| Crystal | Space group | System | Method | Remark | Result |
|---|---|---|---|---|---|
| NbScC<sub>2</sub> | P6<sub>3</sub>/mmc | (11-20) slab, 6.4 Å thick | PBEsol | - | calculated electronic band gap 0.00 eV |
| Fe<sub>7</sub>W<sub>6</sub> mu phase | - | (10-11) slab, 8.0 Å thick | PBEsol | - | nearest-neighbor distance averaged over all atoms 2.437 Å; z<sub>max</sub> − z<sub>min</sub> of the slab's atomic positions 7.433 Å; min. internuclear distance 2.293 Å |
| Be<sub>2</sub>MgS<sub>3</sub> | Cc | (010) slab, 16.4 Å thick | WC | - | electron affinity 2.87 eV |
| ZnSc<sub>3</sub>O | P6<sub>3</sub>/m | neutral C<sub>i</sub>, supercell of 30 atoms | HSE06 | - | average DOS within approximately ±0.4 eV of the Fermi level 0.561 states/eV per atom |
| Sn<sub>5</sub>GaMn<sub>6</sub>Zr | P-6m2 | - | PBEsol+DMFT | - | highest long-lived on-site d-electron moment in the paramagnetic (PM) phase 2.980 μ_B; highest instantaneous on-site magnetic moment of the d electrons 3.290 μ_B |
| ZnLaSi | P6<sub>3</sub>/mmc | neutral Si<sub>i</sub>, 36-atom supercell, referenced to the pure elements | PET-OMAD-S (machine-learned potential) | - | defect formation energy 0.37 eV |
| Pd<sub>3</sub>Co | R-3m | (11-20) slab, 6.7 Å thick | GAM | - | surface energy γ 1.39 J/m² |
| CaBa | P4/nmm | - | HSE06 | doubtful: it includes the strain energy of another functional's geometry | heat of formation 0.01 eV per atom |
| La3MnGaSe7 | P63 | - | PBEsol | not the ground state | maximum atom-resolved spin moment 4.253 μ_B |
| AcZn2VN4 | I-42m | neutral Zn-on-N antisite, 32-atom cell | HSE06 | doubtful | calculated largest gap near E<sub>F</sub> 0.597 eV |
| AlAg<sub>2</sub> | P2<sub>1</sub>/m | - | r2SCAN | - | volume 16.6 Å^3/atom |
| orthorhombic perovskite AlScO<sub>3</sub> | - | S<sub>O</sub> (site 2 of 2), 1 of 24 replaced | PBEsol | doubtful: the cell isn't fully relaxed | substitution energy 5.52 eV |
| ZnMnLa<sub>2</sub>N | P4/mmm | neutral Zn<sub>La</sub>, 30-atom supercell, referenced to the pure elements | SOGGA11 | doubtful: it includes the strain energy of another functional's geometry | defect formation energy 2.29 eV |
| RuCa<sub>2</sub>H<sub>6</sub> | Fm-3m | (111) slab, 8.2 Å thick | LDA | - | ionization potential 4.06 eV |
| TiHf<sub>3</sub>SSe<sub>7</sub> | P3m1 | neutral Li<sub>i</sub>, supercell of 36 atoms | r2SCAN+D3(BJ) | - | largest host-atom relaxation distance 0.139 Å |
| Al<sub>3</sub>ZnAg<sub>4</sub>Ca<sub>2</sub> | P-4m2 | Li<sub>Ag</sub> (site 3 of 3), 1 of 16 replaced | HSE12s | doubtful: the cells may differ in a second way, such as a distortion that only some of them made, so their differences needn't come from the stated change | average DOS within approximately ±0.4 eV of the Fermi level 0.425 states/eV per atom |